DFT (PBEsol) gives Cr2Te3Se (P21) a CrSe₂–CrTe₂ mixing energy (Pa3̄ endmembers as reference) of 19.84 meV atom⁻¹, a VRH Poisson's ratio of 0.235, a longitudinal sound velocity v_l (polycrystalline) of 4.309 km/s, a polycrystalline transverse sound velocity of 2.537 km/s and a θ_D from the mean sound velocity of 300.5 K.